ωB97M-V//ωB97X-D3(BJ) gives gaseous CH3CH2CHCH2CHCH2 (remark: not checked against measurements) an adiabatic IP of 6.62 eV.